First-principles data

GePbSe2Te, isolated sheet, bilayer, one layer rotated by 180°, Se directly above Te by r2SCAN+SOC (remark: doubtful) -> work function Φ 5.90 eV
titanium disulfide, isolated sheet, bilayer, one layer rotated by 180°, S directly above S by PBE+D3(BJ) -> work function Φ 5.83 eV
Pt2STe, isolated sheet, bilayer, 0° twist, S atop Te by RPBE (remark: doubtful) -> work function Φ 4.44 eV
niobium diselenide, isolated sheet by PBE+D3(BJ) -> work function Φ 5.51 eV
NiPtSe2, isolated sheet, bilayer, one layer rotated by 180°, Se directly above Pt by PBE+D3(BJ) (remark: doubtful) -> work function Φ 5.03 eV
GeS4Sb2, isolated sheet, bilayer, parallel stacking, S above subsurface S by rev-vdW-DF2 (remark: doubtful) -> work function Φ 4.91 eV
carbon, isolated sheet, untwisted bilayer, C facing a hollow of the other layer by LDA (remark: doubtful) -> work function Φ 4.52 eV
iron(II) iodide, isolated sheet, bilayer, parallel stacking, I over I by r2SCAN -> work function Φ 4.98 eV
vanadium ditelluride, isolated sheet, bilayer, parallel stacking, Te above subsurface Te by LDA (remark: doubtful) -> work function Φ 4.92 eV
Ge2P2Te, isolated sheet, bilayer, one layer rotated by 180°, P directly above P by PBE+D3 -> work function Φ 4.83 eV
iron(II) bromide, isolated sheet, bilayer, 0° twist, Br atop Fe by rev-vdW-DF2 -> work function Φ 5.42 eV
NbNI, sheet, two layers, turned 180°, I over I by PBE+D3(BJ) -> work function Φ 3.64 eV